First-principles data

According to harmonic transition-state theory on r²SCAN+rVV10//rev-vdW-DF2, the reaction Si3H8* → SiH3SiH2SiH2* + H* on Ni/Si-terminated NiSi(111) precovered with 1.9 Me-amd per nm² (1.54 nm² cell, Me-amd: N,N'-dimethylacetamidinate) (remark: the same calculation in rev-vdW-DF2 missed its lab check on clean surfaces' barriers; the layer rearranges into a higher form than its reference, and a lower one may exist; an adsorbed state may be short-lived; it may split as it lands; the search may have missed a lower arrangement of the layer; the saddle is mainly another motion than the bond's breaking; may be too fast, as any rise to the separated fragments isn't counted; a reactant or product has no intact minimum) has a log10 k_fwd (s⁻¹) at 200 °C of 9.0, a log10 k_fwd (s⁻¹) at 300 °C of 9.5 and a log10 k_fwd (s⁻¹) at 400 °C of 9.8.
According to LAK ΔSCF on r²SCAN geometries, an O atom (of a hydroxyl; neighbours Zn at 2.02 Å (which has 5 O), In at 2.17 Å (5 O), In at 2.54 Å (6 O); H at 1.007 Å; 1.01 Å from the defect) at interstitial H (charge -1; as a hydroxyl; nearest metals Zn at 2.3 Å, In at 2.6 Å, Ga at 2.8 Å, In at 2.9 Å and Zn at 3.0 Å) in amorphous oxide with a metal composition of In:Ga:Zn = 5:1:3 (remark: a learned potential made the glass; it may ionize in a larger cell; metals trap two of the electrons, and in HSE06 such forms are almost never as stable as charge +1; without the cell's charged background, about 0.2 eV higher per unit of positive charge) has an O 1s chemical shift in binding energy, referenced to the average of all O sites in the defect-free film of 1.10 eV.
At the HSE06 on r²SCAN geometries level, an O atom (bonded to 2 In and 1 Ga; to 3 In and 1 Ga without the defect; 3.22 Å from the defect) at an O vacancy holding one H (charge +1; as H on metal; the missing O was bonded to 2 Ga and 1 Zn; nearest metals Ga at 1.8 Å, Zn at 1.9 Å, Ga at 2.8 Å, Ga at 3.2 Å and In at 3.5 Å) in amorphous oxide with a metal composition of In:Ga:Zn = 10:1:1 (remark: such values missed their lab check; a learned potential made the glass) shows an oxygen-17 quadrupolar coupling C_Q of 4.69 MHz.
At the CCSD(T)//ωB97X-D3(BJ) level, the protolytic elimination of CH₄ from Si(CH₃)₄ + CH₃SH to form Si(CH₃)₃(SCH₃) in the gas phase (remark: the same calculation in ωB97M-V missed its lab check on activation energies) shows an enthalpic barrier at 298 K from infinitely separated reactants along the singlet reaction path of 228.5 kJ mol⁻¹.